DFT results

orthorhombic PdAuIn2 [Immm] by PET-OMat-S (machine-learned potential) -> volume 19 Å³ per atom
Ti3InN [Pm-3m] by PBEsol -> volume 14 Å³ per atom
CdZnO2 [P63/mmc] by MS2 -> volume 15 Å³ per atom
cubic Sn2C [Fm-3m] by MS2 -> volume 20 Å³ per atom
monoclinic TiTaSi2 [P2/m] by r2SCAN+SOC -> volume 15 Å³ per atom
MnAl5 [P-62m] by vdW-DF3-opt1 -> volume 14 Å³ per atom
tetragonal Li7O2Cl3 [I4/mmm], at 6 GPa by PET-OMat-S (machine-learned potential) -> volume 12 Å³ per atom
Ga2TeSe [P-6m2], +1.2% uniaxial strain along [11-20] by r2SCAN+D3(BJ) -> volume 28 Å³ per atom
Ti4IrCu [P4/mmm] by MS0 -> volume 15 Å³ per atom
orthorhombic VMoIrCu [Pmmm] by WC -> volume 13 Å³ per atom
orthorhombic Hf2Ti2CN2 [Imm2] by PBEsol -> volume 12 Å³ per atom
trigonal ordered In0.25Ga0.75P0.75Sb0.25 [P3m1], (11-20)-plane biaxial strain: +0.8% by PET-OMat-S (machine-learned potential) -> volume 25 Å³ per atom
Ca2AuAs [Fm-3m] by r²SCAN -> volume 24 Å³ per atom
tetragonal CsTaAs2 [I-42d] by rSCAN -> volume 38 Å³ per atom
Fr2AsIBr4 [I4mm] by HSE06 -> volume 45 Å³ per atom
tetragonal Ti2VNi [P4/mmm] by mBEEF -> volume 14 Å³ per atom